At the DFT-r2SCAN level, calcium metagermanate wollastonite in #2 (remark: doubtful) shows a hole conductivity effective mass (directional harmonic mean) of 4.500 m₀.

According to PET-MAD-S 1.6 (machine-learned potential), Ag2 Sb1 Se4 Sn1 in #10 (biaxial ε∥ = -3.6%, (001) plane) has a mean atomic volume of 23 Å³ per atom.

According to rev-vdW-DF2, Al5 C4 Zr1 in #156 (remark: doubtful: it includes the strain energy of another functional's geometry) has an E_form of 0.0 eV per atom.

At the SevenNet-l3i5 (machine-learned potential) level, Al1 Ba1 O4 Pr1 in #107 (remark: doubtful: it relaxed to a cell whose proportions differ from the given one's by over 8%) shows an E_form of -3.0 eV per atom.

At the DFT-r2SCAN level, Mn4 Pb1 Sc4 Si3 in #107 (FM) shows an average DOS within approximately ±0.4 eV of the Fermi level of 0.618 states/eV per atom, a spin polarisation in the vicinity of the Fermi level of -3.07 % and a largest local magnetic moment (spin contribution) of 2.596 Bohr magnetons.

At the DFT-r2SCAN level, Bi2 Ca1 Li4 in #166 shows a hole conductivity effective mass (directional harmonic mean) of 0.218 m₀.

At the DFT-r2SCAN level, Ag2 Be1 Si1 Te4 in #121 shows an E_form of -0.1 eV per atom.

According to PBE0, C4 Si3 in #12 (+4.5% shear, axes [100] and [010]) has a computed min. direct gap of 3.147 eV.

According to DFT-HSE06, S1 Se1 Sn1 Zn1 in #186 (at the lattice parameters of HgZnSSe) has a computed electronic band gap of 0.6 eV.

At the rVV10 level, Bi1 Cu1 Sb1 in #107 (at the lattice parameters of CuInSb) shows a computed electronic band gap of 0.0 eV.

According to DFT (LDA), Co6 Mo1 Ti1 in #187 (biaxial ε∥ = -2%, (0001) plane) has an average DOS within approximately ±0.2 eV of the Fermi level of 0.929 states/eV per atom.

According to rev-vdW-DF2, Pt3 S1 Se3 Te2 in #8 has a lattice constant a of 12.03 angstrom, a lattice parameter b of 3.855 angstrom, a c-axis lattice parameter of 8.453 angstrom, a calculated density of 9.427 g/cm^3, an average nearest-neighbor distance of 2.544 angstrom and an angle between the a and c axes of the conventional cell of 94.51 degrees.

According to DFT (LDA), FeNiCu2 in P4mm has an orbital part of the moment on the most strongly magnetic element of 0.075 Bohr magnetons.

At the DFT-r2SCAN level, PbHgZnSe3 in P3m1 shows an E_form of -0.5 eV per atom.

According to DFT-PBEsol, Ba2 Ga1 Sb2 in #36 has a mean atomic volume of 37 Å³ per atom.

At the MACE-MPA-0 (machine-learned potential) level, Al6 Co1 Ni1 Pt2 in #156 shows a mean atomic volume of 15 Å³ per atom.

According to SOGGA11, Nb5 Te4 in #87 (biaxial ε∥ = -1%, (001) plane) has a computed electronic band gap of 0.0 eV.

At the SOGGA level, HgCd6S3Se4 in R3m (remark: doubtful: it includes the strain energy of another functional's geometry) shows an E_form of -0.4 eV per atom.

At the B3LYP level, C6H4BrNO in #4 shows a computed electronic band gap of 2.9 eV.

At the PET-OMat-S (machine-learned potential) level, Cr6 In6 N1 P2 in #12 shows a softest optical mode frequency at q = 0 (negative if unstable) of -84.38 cm⁻¹.

At the DFT-PBEsol level, Zn2Si2P3Bi in C2 shows a computed min. direct gap of 0.601 eV.

According to HSE12, CrFBr2 in Immm has a largest local magnetic moment (spin contribution) of 2.999 Bohr magnetons.

According to PET-OMat-S (machine-learned potential), Co1 Ni1 Si2 Ti2 in #160 (remark: without LO-TO splitting) has a maximum zone-center phonon frequency (no LO-TO splitting) of 320 cm⁻¹.

According to DFT-r2SCAN, CoIrNiSi6 in P3m1 has a calculated density of 6.522 g/cm^3, an average nearest-neighbor distance of 2.313 angstrom, a lattice constant a of 3.848 angstrom, a c-axis lattice parameter of 9.499 angstrom and an Ir-site bond length averaged over the 8 nearest neighbours of 2.432 angstrom.